V_O near the interface of orthorhombic HfO2 with its (100) face on amorphous SiO2, 0.3 Å into the orthorhombic HfO2 from interface 1, total charge +2, reaction: H in the O vacancy + H on a nearby anion → the vacancy + H2 by hybrid DFT (HSE06) (remark: one path at one site in one model; an end point may not be fully relaxed; the climb out of an intermediate well exceeds this barrier; more than one step, with one saddle converged; not checked against measurements) → energy barrier from the initial state to the transition state 0.21 eV